## CH3-terminated amorphous SiO2 (4.1 Si-CH3 nm⁻²), C atom (bonded to H, C and N; one of 2 alike) of intact adsorbed 1,3-dimethylimidazol-2-ylidene, surface coverage 0.69 nm⁻²
r2SCAN ΔSCF on r2SCAN+rVV10 geometries results
remark: not checked against measurements; one small patch, and a learned potential made the glass
core-level C 1s binding-energy shift (relative to C bonded to H, C and N in gaseous IMe): 0.51 eV
initial-state part of the C 1s shift (relative to C bonded to H, C and N in gaseous IMe): 1.34 eV
final-state (screening) part of the C 1s shift (relative to C bonded to H, C and N in gaseous IMe): -0.83 eV

## monoclinic hafnium(IV) oxide, C–Sn defect pair (CO–SnHf), charge -2, on the O site with 4 Hf at 2.14 to 2.25 Å, atom: C with 1 Sn at 2.05 Å, 3 Hf at 2.16 to 2.18 Å and 1 O at 2.62 Å, part of the defect
HSE06 ΔSCF on r2SCAN geometries results
remark: such values missed their lab check
C 1s core-level binding energy shift relative to interstitial C in charge state +4: -11.93 eV

## bare Ru(0001), C atom (in C14H16Ru; bonded to 3 H and C; one of 2 alike) of reacted Ru(EtCp)2 (split into C14H16Ru (on Ru) and 2 × H (on Ru)), coverage 0.99 per nm²
RPBE ΔSCF on r2SCAN+rVV10 geometries results
remark: not checked against measurements; other products may be lower; the hole is probably overscreened in this small cell; a charge-transfer final state, so the main line may lie higher
core-level C 1s binding-energy shift (relative to C bonded to 3 H and C in gaseous Ru(EtCp)2, after adding the adsorbate-free surface's work function): 0.15 eV

## sapphire (aluminum(III) oxide), C–vacancy defect pair (CO–VO), charge 0, atom: C with 4 Al at 1.87 to 1.99 Å, part of the defect
r2SCAN ΔSCF results
remark: such values missed their lab check; less sure, as charge may have moved towards the hole
C 1s XPS chemical shift vs. C on the Al site (q = +1): -12.07 eV
final-state screening term in ΔEB(C 1s) relative to C_Al(q = +1): -1.08 eV

## O(2×1)/Mo(110) with threefold-hollow adsorption at θ_O = 0.5, C atom (bonded to 2 H, O and C) of intact adsorbed EtOH, surface coverage 0.89 nm⁻²
r2SCAN ΔSCF on r2SCAN+rVV10 geometries results
remark: not checked against measurements
core-level C 1s binding-energy shift (relative to C bonded to 2 H, O and C in gaseous EtOH, after adding the adsorbate-free surface's work function): -0.39 eV
initial-state part of the C 1s shift (relative to C bonded to 2 H, O and C in gaseous EtOH, after adding the adsorbate-free surface's work function): 1.98 eV
final-state (screening) part of the C 1s shift (relative to C bonded to 2 H, O and C in gaseous EtOH, after adding the adsorbate-free surface's work function): -2.37 eV

## H–Si(100)(2×1) with one Si–H bond per dimer atom, C atom (in C8H11O2Si; bonded to 3 H and O; one of 2 alike) of the adsorbed product of the step Si-H* + SiPh(OMe)3 → Si-SiPh(OMe)2* + MeOH, surface coverage 0.85 nm⁻²
PBEsol ΔSCF on r2SCAN+rVV10 geometries results
remark: not checked against measurements; the product may have lower forms
core-level C 1s binding-energy shift (relative to C bonded to 3 H and O in gaseous SiPh(OMe)3): -1.05 eV

## nitrided SiO2 layer on the basal faces of 4H-SiC, C atom (bonded to 1 O at 1.44 Å and 3 Si at 1.92 to 1.95 Å; 0.7 Å into the 4H-SiC from the interface at the C face (000-1) of 4H-SiC) in a stack
PBEsol ΔSCF on HSE06 geometries results
remark: atoms' shifts narrowly missed their lab check; one small model of the interface
C 1s XPS peak shift toward higher binding energy from the average position inside the 4H-SiC: 2.20 eV
initial-state term of ΔEB(C 1s) relative to the mean EB inside the 4H-SiC: 2.01 eV
screening contribution to the C 1s binding energy shift relative to the average in the 4H-SiC interior: 0.19 eV

## bare NiAl(110), C atom (bonded to 3 H and N; one of 4 alike) of intact adsorbed SiMe2(NMe2)2, coverage 1.08 per nm²
r2SCAN ΔSCF on r2SCAN+rVV10 geometries results
remark: not checked against measurements; the hole is probably overscreened in this small cell
C 1s core-electron binding energy shift (ΔCEBE) from C attached to 3 H and one N in an isolated SiMe2(NMe2)2 molecule after adding the work function of the surface without adsorbate: -0.04 eV
final-state (screening) part of the C 1s shift (relative to C bonded to 3 H and N in gaseous SiMe2(NMe2)2, after adding the adsorbate-free surface's work function): -2.08 eV